Computed values

At the DD-PBE0 on HSE06 geometries level, Sc on Hf's site next to interstitial Li in monoclinic HfO2 [P21/c] (charge +1, spin 1/2, about C1 symmetry, nucleus: Sc with 7 O at 2.04 to 2.27 Å and 1 Li at 2.43 Å, part of the defect, 2.19 Å from the atom with the most spin) (remark: transition-metal guests' couplings missed their lab check) shows an isotropic ⁴⁵Sc hyperfine coupling constant A_iso of -9.46 MHz and a ⁴⁵Sc dipolar hyperfine coupling constant T (A_∥ = a_iso + 2T) of 0.52 MHz. According to HSE06 on r2SCAN geometries, an In atom (with a share of the trapped electrons; neighbours O at 2.14, 2.17 and 2.18 Å; H at 2.08 Å; nearest metal In at 2.85 Å; 1.69 Å from the defect) at an O vacancy holding one H (charge -1; as H on metal; the missing O was bonded to 3 In; nearest metals In at 1.7 Å, In at 1.9 Å, In at 2.2 Å, In at 3.3 Å and In at 3.7 Å) in In2O3 (amorphous) (remark: such values missed their lab check, which had only other elements; a learned potential made the glass; the structure isn't a minimum in HSE06; it may ionize in a larger cell; metals trap two of the electrons, and in HSE06 such forms are almost never as stable as charge +1) has a nuclear quadrupole interaction constant C_Q(¹¹⁵In) of -264 MHz and an asymmetry η_Q of the quadrupole coupling tensor of 0.17. According to r2SCAN+rVV10, a shorted metal-ferroelectric-metal structure of Pca2_1 Hf0.5Zr0.5O2(001) with Ti-terminated TiN(111) as top and bottom electrodes (8 cation planes thick, ordered alloy, rock-salt TiN strained to fit the film, abrupt single-domain model, polarization counted from cubic fluorite, with 1/2 O removed and 1/2 F added for each outermost cation at its top interface, polarized toward the top interface, at the interface that the polarization points toward) (remark: not checked against measurements; the film reconstructed here) has an interface distance d from the film's terminal cations to the electrode's first atomic layer of 2.59 Å, an out-of-plane buckling of the electrode's atomic layer adjacent to the film of 0.17 Å, a net Bader charge on the half of the electrode adjacent to the interface of 3.79 e/nm², an average Bader charge of the film's outermost F atoms of -0.83 e, an average Bader charge of the film's outermost O atoms of -1.43 e and a largest outward offset of the film's F from its terminal cation layer of 0.70 Å. At the DD-r2SCAN level, the V_Ge-O_i associate in Ge (total spin moment of 1 μB in the -1 charge state and 0 μB in the -2 charge state) shows an E(-/2-) - E_VBM of 0.56 eV and an E_CBM - E(-/2-) of 0.15 eV. At the r2SCAN meta-GGA level, a Zn atom (bonded to 4 O; 2.17 Å from the defect) at an O vacancy with one H 2.6 Å away (charge -1; as H on metal; the missing O was bonded to 1 In, 1 Ga and 2 Zn; the metals nearest to the vacant site are Ga at 1.6 Å, In at 1.7 Å, Zn at 2.2 Å, Zn at 2.3 Å and Zn at 3.6 Å) in amorphous In-Ga-Zn oxide (In:Ga:Zn = 2:1:1) (remark: such values missed their lab check; a learned potential made the glass; metals trap two of the electrons, and in HSE06 such forms are almost never as stable as charge +1; the sign means little, as η is near 1) shows a C_Q (e²qQ/h) of ⁶⁷Zn of -29.2 MHz and an asymmetry η_Q of the quadrupole coupling tensor of 0.97. At the ωB97M-V/SMD//B3LYP-D4 level, the second intermediate in the aqueous cleavage of the Ge-Ge bond of Ge(OH)2F-GeH3 (a cluster model of germanium) by OH⁻ (3 further explicit waters, etchant at 1 mol/L, associative path; at this point: with the bond broken and a new group on the center) shows an IAO charge on the central Ge atom of 1.83 e and a charge of the departing Ge atom in the intrinsic atomic orbital basis of -0.37 e. At the HSE06 hybrid DFT level, Se_O in baddeleyite (ZrO2) (charge -1, spin 1/2, on the O site with 3 Zr at a mean 2.09 Å, about C1 symmetry, nucleus: Se with 4 Zr at 2.48 to 2.96 Å and 3 O at 2.68 to 2.79 Å, part of the defect, 2.49 Å from the atom with the most spin) (remark: the isotropic part lacks core polarization; in a test radical the isotropic part was over 25% off the all-electron value) shows an isotropic ⁷⁷Se hyperfine coupling constant of -22.8 MHz and an anisotropic ⁷⁷Se hyperfine coupling constant b (A∥ = a + 2b) of -1.61 MHz. At the r2SCAN meta-GGA level, an O atom (bonded to 3 Ga; 2.59 Å from the defect) at an O vacancy (charge 0; the missing O was bonded to 3 Ga; nearest metals Ga at 1.4 Å, Ga at 1.5 Å, Ga at 2.8 Å, Ga at 3.4 Å and Ga at 3.6 Å) in a-GaZnO (Ga:Zn = 2:1) (remark: not checked against measurements; a learned potential made the glass; includes a lasting rearrangement of the glass; with the core hole its sign may differ) shows an O 1s binding energy shift in the initial-state approximation, relative to the O mean in the pristine film of 0.30 eV and a change in the atom's initial-state O 1s binding energy on introducing the defect of -0.34 eV. At the HSE06 hybrid DFT level, Ru_Ga in GaAs (minimum-energy configuration at every charge state) (remark: the spin is unsure) shows a defect relaxation volume in charge state -1 at E_F = E_VBM of -1.8 Å^3, a ΔV_rel (q = -1, E_F = E_C) of -20.6 Å^3, a linear strain dependence of the formation energy under in-plane biaxial tension on (001), defect charge -1, Fermi level pinned at the valence band edge of 9 meV/%, a strain derivative of the defect formation energy for uniaxial stress along [110] (tensile strain positive), charge state -1, E_F at the VBM, minimum over defect orientations of -18 meV/% and a max ∂E_form/∂ε for [110] uniaxial stress, tension positive, maximum taken over orientations, charge state q = -1, ε_F = VBM of 27 meV/%. According to DFT-LDA, a bilayer of PtSSe (Se-Pt-S from the bottom) on H-MoTe2 in AbA AcB stacking (sites lettered from the bottom, anions in capitals, strained to a common lattice) (remark: not checked against measurements) has a total energy minus that of the AbA BaC stacking sequence of 88.53 meV per unit cell, a vertical distance between the nearest atomic planes of adjacent layers of 3.900 Å and an out-of-plane potential difference (top minus bottom, in vacuum) of -762.2 mV. According to r2SCAN with semicore states, an O atom (bonded to 1 Ga and 2 Zn at 1.84 to 1.92 Å) in a-GaZnO (Ga:Zn = 1:1) (undefected host, quenched structure no. 4) (remark: such values missed their lab check; a learned potential made the glass) has a ¹⁷O quadrupole coupling constant (C_Q) of 4.97 MHz. At the RPBE//rev-vdW-DF2 level, the reaction Ir(MeCp)(chd)* → Ir(MeCp)* + chd* on Ir(211) precovered with 1.6 (MeCp) per nm² (1.82 nm² cell, chd: 1,3-cyclohexadiene) (remark: the clean surface's value is doubtful) shows a ΔΔE_TS (covered − clean, each vs. gas phase) of 3.57 eV. According to r2SCAN+rVV10, a Cl atom (bonded to B; accepting 2 H bonds from N; one of 3 alike) of intact adsorbed BCl3 on β-Si3N4(10-10) with 4.5 NH2 and 4.5 NH per nm² (coverage 0.76 per nm²) has an internuclear distance of the chlorine-boron bond of 1.87 Å, a shortest accepted hydrogen-bond distance r(H···A) with N as donor of 2.43 Å and a height above the topmost non-hydrogen atom of the adsorbate-free surface of 0.9 Å. At the PBE0-D3(BJ)//ωB97X-D3(BJ) level, the gas-phase ligand exchange MoO2(acac)2 + BH3 → MoH(O)2(acac) + BH2OC(CH3)(CHC(CH3)(O)) (acac: acetylacetonate) (remark: not checked against measurements) shows an enthalpy change at 298 K from the separated reactants to the singlet activated complex of step 2 of 2 of -9.8 kJ mol⁻¹. At the HSE06-D3(BJ)//r2SCAN+rVV10 level, the reaction CH3* + H* → CH2* + H2(g) (elimination from an adsorbed fragment; the group's H leaves with the other site's H) at the two atoms of one dimer (Si-CH3 and Si-H) on otherwise H-covered 3C-SiC(001)-2×1 (1.52 nm² cell) (remark: not checked against measurements) shows an E_rxn, adsorbed final state, no desorption of 3.55 eV. At the rev-vdW-DF2 level, NH2 adsorbed on Ru(10-15) precovered with 0.6 cymene per nm² (1.69 nm² cell, cymene: p-cymene) (remark: this method missed its lab check on clean surfaces; the search may have missed a lower arrangement of the layer) shows a formation energy relative to NH3(g) and H2(g) of -1.25 eV. According to r2SCAN ΔSCF, the metal atom (of those within 4 Å) whose 1s level changes most at interstitial H (charge +1) in a-GaZnO (Ga:Zn = 5:1) (remark: not checked against measurements; a learned potential made the glass; some sites include a lasting rearrangement of the glass) has a Ga 2p binding energy shift scatter (1σ, 22 sites where the selected atom is Ga) of 0.27 eV and a Zn 2p binding energy shift scatter (1σ, 11 sites where the selected atom is Zn) of 0.52 eV. According to PBEsol on HSE06 geometries, Ca on Al's site next to Si on Al's site in α-Al2O3 [R-3c] (charge +1, spin 1/2, about C1 symmetry, nucleus: Ca with 6 O at 2.06 to 2.36 Å, part of the defect, 4.07 Å from the atom with the most spin) has a ⁴³Ca nuclear quadrupole coupling constant of -4.80 MHz and a net spin within the atom's Voronoi cell of 0.017 electrons. At the DD-r2SCAN level, Li on Al's site next to Li on Al's site in wurtzite AlN [P63mc] (in its lowest form at each charge) (remark: the pair may not be bound; not checked against measurements) shows a defect relaxation volume in charge state -2 at E_F = E_VBM of 7.7 Å^3, a ΔV_rel (q = -2, E_F = E_C) of -6.3 Å^3, a linear strain dependence of the formation energy under in-plane biaxial tension on (001), defect charge -2, Fermi level pinned at the valence band edge of -417 meV/%, a strain derivative of the defect formation energy for uniaxial stress along [100] (tensile strain positive), charge state -2, E_F at the VBM, minimum over defect orientations of -170 meV/% and a max ∂E_form/∂ε for [100] uniaxial stress, tension positive, maximum taken over orientations, charge state q = -2, ε_F = VBM of -138 meV/%. According to r2SCAN meta-GGA, the Zr_Sc-V_Sc associate in bixbyite Sc2O3 (charge -2, on the Sc site with 6 O at 2.12 Å and the Sc site with 6 O at 2.08 to 2.16 Å, atom: O with 2 Sc at 2.02 to 2.03 Å and 1 Zr at 2.06 Å, 2.1 Å from the defect) has an O Bader charge q (ground state) of -1.31 e and a change in O Bader charge relative to the perfect crystal of 0.07 e. According to RPBE ΔSCF on r2SCAN+rVV10 geometries, a surface Ta atom (bonded to 10 Ta, and to N of the adsorbate; level with the adsorbate-free surface's top heavy atom; one of 2 alike) beside adsorbed atomic N on clean (110) surface of tantalum (surface coverage 0.81 nm⁻²) has a Ta 4f7/2 BE (vs. E_F, one-point calibration to experiment) of 22.25 eV and a Ta 4f7/2 chemical shift referenced to the substrate's own Ta 4f7/2 line of 0.69 eV. At the LAK ΔSCF on r2SCAN geometries level, a Ga atom (neighbours O at 1.83, 1.83 and 1.94 Å; H at 1.55 Å; nearest metal Zn at 2.78 Å; 1.55 Å from the defect) at interstitial H (charge -1; as H on metal; nearest metals Ga at 1.6 Å, Zn at 2.3 Å, Zn at 2.4 Å, Ga at 2.7 Å and Zn at 3.1 Å) in a-In–Ga–Zn–O with cation ratio In:Ga:Zn = 1:3:2 (remark: not checked against measurements; a learned potential made the glass; usually not the lowest form at this charge; without the cell's charged background, about 0.2 eV higher per unit of positive charge) shows a Ga 2p core-level shift (CLS) from the mean Ga binding energy in the pristine film of -0.13 eV. According to DLPNO-CCSD(T)/CBS//B3LYP-D4 plus ωB97M-V/SMD solvation, the transformation of HF plus SiH2(NH2)(SiH3) into SiH2F(NH2) plus SiH4 under aqueous conditions (1 mol dm⁻³ in pure water, undissociated forms, no explicit solvent) (remark: checked against only a few measurements; the continuum hydrates HF too weakly) has a ΔG_rxn at 25 °C of -150.2 kJ mol⁻¹. At the r2SCAN+rVV10//rev-vdW-DF2 level, CH3CH2OH* dissociating to CH2CH2OH* + H* on Rh(111) at 2.5 Me-amd/nm² (1.57 nm² cell, Me-amd: N,N'-dimethylacetamidinate) (remark: the same calculation in rev-vdW-DF2 missed its lab check on clean surfaces' barriers; the slab's lower magnetic state isn't used; it binds differently on the clean surface; the clean surface's cell may differ in width) shows a ΔΔE_TS (covered − clean, each vs. gas phase) of 0.22 eV. At the RPBE on r2SCAN geometries level, solute Sb atoms in Mo3Si [No. 223] (Δμ_i ≤ 0 and vacancy E_f ≥ 0 as the only bounds on the rich limits, no limits from other compounds) (remark: not checked against measurements) shows an equilibrium interstitial diffusion activation energy Q in the Mo-rich limit, measured from its lowest-energy site of 9.52 eV and an equilibrium interstitial diffusion activation energy Q in the Si-rich limit, measured from its lowest-energy site of 8.29 eV. At the DFT (PBEsol) level, the band of the bend of OH bonded to Hf and Si (mixed with the Si-O stretch of OH bonded to Si; bend of OH bonded to Si; the higher in wavenumber of 2 such; 2 modes per cell) at the reacting site before the step Hf-O-H* + AlMe3 → Hf-O-AlMe2* + CH4 (earlier: HfCl4 binds at O-H and loses Cl as HCl, then H2O replaces the grafted group's Cl with OH, releasing HCl (three times)) on alpha-cristobalite SiO2 (101) surface carrying 4.9 × 10¹⁴ single silanols/cm² (A_cell = 1.6 nm²) (remark: such values missed their lab check in r2SCAN+rVV10) shows an intensity-weighted average harmonic wavenumber of 975 cm^-1. According to RPBE//rev-vdW-DF2, the dissociation of adsorbed CH3OH into adsorbed CH2OH and H on I-precovered Mo(110) (6.2 I atoms per nm²) (lateral cell area: 1.12 nm²) (remark: the reactant is unbound in this method, so this means little) has a forward activation barrier from the adsorbed reactant of 1.34 eV. According to ωB97M-V/SMD//B3LYP-D4, the cleavage by aqueous F⁻ of the Si-N bond of SiF2-NH in the ring SiF2NH(SiH2NH)3, a cluster model for silicon nitride (1 M etchant, 3 more waters treated explicitly, associative channel) (remark: this method missed its lab check; ωB97M-V's Si-N barriers are far below those from measured etch rates) has an electronic part (gas phase) of the Gibbs activation barrier at 25 °C of 96.8 kJ mol⁻¹, a continuum solvation contribution to the Gibbs energy of activation at 25 °C of -32.2 kJ mol⁻¹, a ZPE part of the Gibbs barrier (25 °C) of -0.7 kJ mol⁻¹, a thermal enthalpy contribution to the Gibbs free energy of activation at 25 °C of -1.3 kJ mol⁻¹ and an entropy term (-TΔS) of the free energy barrier at 25 °C of 1.7 kJ mol⁻¹. At the HSE06 hybrid DFT level, the Al_Si-O_i associate in Si (total spin moment of 1 μB in the 0 charge state and 0 μB in the -1 charge state) (remark: one charge is never the lowest (negative U); from an extrapolated curve; such barriers missed their lab check, and real ones can be far lower) shows a classical electron trapping barrier from configuration-coordinate potential energy curves, defect charge 0 before capture of 0.45 eV, an activation barrier for capture of an electron at charge 0, Marcus model of 0.59 eV, a classical h⁺ capture barrier (CCD curve crossing, q_initial = -1) of 0.00 eV and a Marcus barrier for hole capture in charge state -1 of 0.00 eV. At the r2SCAN meta-GGA level, an O atom (bonded to 4 In; 3.13 Å from the defect) at an O vacancy (charge 0; the missing O was bonded to 3 In; nearest metals In at 1.3 Å, In at 1.7 Å, In at 3.4 Å, Zn at 3.5 Å and In at 3.5 Å) in amorphous In-Zn oxide (In:Zn = 2:1) (remark: such values missed their lab check; a learned potential made the glass; the structure isn't a minimum in HSE06; it may ionize in a larger cell; includes a lasting rearrangement of the glass) shows a ¹⁷O quadrupole coupling constant (C_Q) of 2.49 MHz and an asymmetry η_Q of the quadrupole coupling tensor of 0.55. At the HSE06 hybrid DFT level, Y_Ti in rutile TiO2 [No. 136] (charge 0, spin 1/2, about C1 symmetry, nucleus: O with 3 Ti at 1.95 to 1.99 Å, 2.73 Å from the atom with the most spin) shows a ¹⁷O A_iso of -6.71 MHz, a ¹⁷O anisotropic hfi parameter (A∥ − a)/2 of -4.82 MHz, a net spin within the atom's Voronoi cell of 0.026 electrons, a s contribution to the site's PAW-sphere spin magnetisation of 0.001 electrons and an integrated p spin density inside the atomic PAW sphere of 0.024 electrons. At the RPBE level, Zn_3/c-TaN(100) (clean surface, distorted cubic substrate) (most stable structure located, not reacted with the substrate) (remark: the same calculation in r2SCAN+rVV10 missed its lab check; a soft, vacancy-free slab, unlike the real crystal) shows a binding energy per atom relative to isolated adatoms (positive = bound) of 0.20 eV, an adatom detachment energy (one atom, final state an isolated adatom) of 0.38 eV, a per-atom energy with the bulk metal as zero of 0.39 eV and a cluster binding energy per atom with respect to atoms in vacuum (> 0 if bound) of 0.35 eV.